{"formula": "Hg4Zn3Se2Te5", "sg": "Cm, #8", "case": "Ga atom occupying a Hg lattice site (GaHg) (site 3 of 4), 1 out of 12", "xc": "SG4", "theoretical gap between filled and empty levels [eV]": 0.000}
{"formula": "CrPd2O6", "case": "neutral Cr-on-Pd antisite defect (CrPd) in a sheet, 27-site supercell", "xc": "HSEsol", "theoretical gap between filled and empty levels [eV]": 1.550, "net spin moment of the cell [μB]": 8, "largest spin moment on one atom [μB]": 2.065}
{"formula": "ordered Hg0.4Zn0.6Se0.6Te0.4", "sg": "Cm, #8", "case": "In atom occupying a Zn lattice site (InZn) (site 1 of 3), 1 out of 9", "xc": "GGA-PBEsol", "theoretical gap between filled and empty levels [eV]": 0.000}
{"formula": "Li2CuO2", "sg": "C2/m, #12", "case": "Cd atom occupying a Li lattice site (CdLi), 1 out of 12", "xc": "PBE0", "theoretical gap between filled and empty levels [eV]": 0.000, "net spin moment of the cell [μB]": 5, "largest spin moment on one atom [μB]": 0.651}
{"formula": "ScGeSb3Te7", "sg": "P3m1", "case": "Si substituting for Sb (site 3 of 3), 1 in 9", "xc": "r²SCAN", "remark": "doubtful: the moment doesn't fit the electron count, so bands are partly filled on this k-mesh", "theoretical gap between filled and empty levels [eV]": 0.000}
{"formula": "B1 ZnO", "case": "Ge atom occupying a Zn lattice site (GeZn), 1 out of 16", "xc": "HSE", "theoretical gap between filled and empty levels [eV]": 1.059}
{"formula": "In2Ga4P5Sb", "sg": "Cm, #8", "case": "neutral Ga-site vacancy (VGa) (site 4 of 4), 36-site supercell", "xc": "HSE", "theoretical gap between filled and empty levels [eV]": 0.000}
{"formula": "Co3C2Se2O10", "sg": "C2/m", "case": "neutral Co-on-Se antisite, 34-atom cell", "xc": "GGA-PBEsol", "remark": "doubtful: the moment doesn't fit the electron count, so bands are partly filled on this k-mesh", "theoretical gap between filled and empty levels [eV]": 0.000}